Computed values

With r2SCAN+U+rVV10, we obtain for KCuMnCl₆ (C2) a shortest Cu–Cl bond length of 2.26 Å, a shortest Mn–Cl bond length of 2.27 Å and a shortest K–Cl bond length of 3.04 Å.

With r2SCAN+rVV10, we obtain for BiTeSe (C2/m) a Se-site Vzz of 20.1 ×10²¹ V/m² and a (Vxx − Vyy)/Vzz at the Se site of 0.12.

With HSE06, we obtain for Cs₂NbBr₂Cl₄ (I4/mmm) a computed Eg of 1.35 eV.

Calculations on C₁₂H₂₂O₂ (P2₁) with r2SCAN+rVV10 yield a mean net atomic charge of C from Bader analysis of 0.08 e, a mean net atomic charge of H from Bader analysis of 0.07 e and a mean net atomic charge of O from Bader analysis of -1.21 e.

With r2SCAN, we obtain for HoCd (Pm3̄m) a R(450 nm) of 48 %, a R(550 nm) of 48 %, a R(633 nm) of 51 % and a R(650 nm) of 51 %.

Calculations on AgGaSiSe4 (I-4) with r2SCAN+rVV10 shifted to the HSE06 gap yield a no(589 nm) of 2.83 and a n (E ∥ c, λ = 589 nm) of 2.80.

With r2SCAN, we obtain for YRuPdGe₂ (I4̄m2) an electron occupation of the 4s subshell per germanium atom of 1.3, a barycentre of the filled part of the Ge 4s band referenced to the Fermi energy of -9.64 eV, an electron occupation of the 4p subshell per germanium atom of 2.9 and a barycentre of the filled part of the Ge 4p band referenced to the Fermi energy of -3.90 eV.

Calculations on Co₂FeSi (P4/mmm) with r2SCAN yield a ρλ along the worst axis of 14.6 ×10⁻¹⁶ Ω m² and a spin polarization of the current of 86 %.

With r2SCAN, we obtain for YRhSn (P6̄2m) a plasma frequency ωp of 3.32 eV, a vF,rms of 3.94 ×10⁵ m/s, a resistivity–mean free path product (ρλ) of 20.1 ×10⁻¹⁶ Ω m², a minimum plasma energy ħω_p of 2.79 eV, a maximum plasma frequency of 4.19 eV and a resistivity–mean free path product along the best axis of 12.9 ×10⁻¹⁶ Ω m².

Calculations on Nb₅Se₄ (I4/m) with r2SCAN yield an interband part of Im ε(ω) at a photon energy of 0.5 eV of 74, an interband part of Im ε(ω) at a photon energy of 0.75 eV of 51, an interband part of Im ε(ω) at a photon energy of 1 eV of 36, an interband part of Im ε(ω) at a photon energy of 1.25 eV of 22, an interband part of Im ε(ω) at a photon energy of 1.5 eV of 19 and an interband part of Im ε(ω) at a photon energy of 2 eV of 18.

With r2SCAN, we obtain for Sc₂Ir₆P (Fm3̄m) a bare Drude plasma energy of 3.77 eV, a lowest plasmon energy of 23.14 eV, a total solar absorptance of an opaque surface of 43 %, a visible transmittance T_vis at a film thickness of 10 nm of 12 % and a mean ε2 over 800–2500 nm (interband only, no Drude term) of 29.

With r2SCAN shifted to the HSE06 gap, we obtain for PtSnSe (Pca21) a RI at 589 nm (along a) of 4.81, a nb(589 nm) of 5.05 and a n (E ∥ c, λ = 589 nm) of 4.85.